{"compound": "Al2O3 on As-terminated In0.5Ga0.5As(001)", "system": "Al atom (bonded to 2 O at 1.70 to 1.85 Å and 2 As at 2.43 to 2.52 Å; 2.1 Å from the defect's centre; 0.9 Å into the amorphous Al2O3 from the interface) at an O vacancy (charge 0; 1.0 Å into the amorphous Al2O3 from the interface) in a stack", "method": "HSE06 ΔSCF", "remark": "atoms' shifts narrowly missed their lab check; one small model of the interface; the alloy is an ordered stand-in; includes a wider rearrangement of the stack; the frozen core made Al's shifts 12% off in test molecules", "Al 2p BE shift vs. the same atom without the defect [eV]": -0.95}
{"compound": "Al2O3/Al0.25Ga0.75N(0001) stack", "system": "Al atom (bonded to 3 N at 1.87 to 1.93 Å; 1.9 Å from the defect's centre; 3.5 Å into the Al0.25Ga0.75N from the interface at the Ga face (0001) of Al0.25Ga0.75N) at an N vacancy (charge 0; spin moment 1 μB; 4.0 Å into the Al0.25Ga0.75N from the interface at the Ga face (0001) of Al0.25Ga0.75N) in a stack", "method": "r2SCAN ΔSCF on HSE06 geometries", "remark": "atoms' shifts narrowly missed their lab check; one small model of the interface; the glass has partly ordered; the mean of any spin-split line; includes a move of the unpaired electrons, which photoemission may not show; the frozen core made Al's shifts 12% off in test molecules", "EB(Al 2p) − ⟨EB⟩(Al 2p inside defect-free Al0.25Ga0.75N) [eV]": 0.09}
{"compound": "amorphous Al2O3 between Mo(110) electrodes with 6.2 more O per nm²", "system": "Al atom (bonded to 4 O at 1.77 to 1.88 Å; 2.6 Å from the defect's centre; 2.5 Å into the amorphous Al2O3 from the electrode's outer plane) at H on O's site (1.0 Å outside the electrode's outer plane) in a stack", "method": "LAK ΔSCF on r2SCAN geometries", "remark": "atoms' shifts narrowly missed their lab check; one small model of the interface; the stack has a lower, rebuilt form; the shift's zero is unsure by a few tenths of an eV; the frozen core made Al's shifts 12% off in test molecules", "ΔBE(Al 2p) vs. the defect-free a-Al2O3 average at 3–5.5 Å from the metal [eV]": -1.02}
{"compound": "Al2O3/GaN(0001) stack", "system": "Al atom (bonded to 5 O at 1.81 to 1.98 Å; 2.3 Å from the defect's centre; 2.2 Å into the amorphous Al2O3 from the interface at the Ga face (0001) of GaN) at an O vacancy (charge +2; 1.1 Å into the amorphous Al2O3 from the interface at the Ga face (0001) of GaN) in a stack", "method": "HSE06 ΔSCF", "remark": "atoms' shifts narrowly missed their lab check; one small model of the interface; the glass has partly ordered; includes a wider rearrangement of the stack; the frozen core made Al's shifts 12% off in test molecules", "Al 2p binding energy shift relative to the average inside the defect-free amorphous Al2O3 [eV]": 0.72}
{"compound": "Ti3AlC(001)/monoclinic HfO2(001)/Ti3AlC(001)", "system": "Al atom (bonded to 1 O at 1.86 Å and 7 Ti at 2.79 to 3.07 Å; bonded to the added O; in the electrode's outer plane) at interstitial O (1.9 Å into the monoclinic HfO2(001) from the electrode's outer plane) in a stack", "method": "LAK ΔSCF on r2SCAN geometries", "remark": "atoms' shifts narrowly missed their lab check; one small model of the interface; the stack's own moments are left out; the frozen core made Al's shifts 12% off in test molecules", "Al 2p BE shift vs. the same atom without the defect [eV]": 0.65}